DFT results

According to PBEsol ΔSCF on r2SCAN+rVV10 geometries, a surface Co atom (bonded to 9 Co, and to C of the adsorbate; 0.1 Å above the adsorbate-free surface's top heavy atom; one of 5 alike) beside the adsorbed product of the step ZnEt* → Zn* + Et* (earlier: ZnEt2 dissociates at its bond to Et) on clean (0001) surface of cobalt (coverage 1.19 per nm²) (remark: its lab check passed, but had no case like this; the product may have lower forms; about the mean of a spin-split line) has a Co 2p3/2 binding energy shift relative to the substrate peak of -0.16 eV.